First-principles data

* silicon atom jump along the Si³⁺–O–Si⁴⁺ linkage at a -0.1% strained SiO2/Si(110) interface (model A, crossing no. 1, Si–O–Si bond angle of 125°): r²SCAN (VASP, on a learned potential's structure) formation energy relative to the atom in crystalline Si 3.17 eV, energy change in the hop 0.268 eV, migration barrier 0.363 eV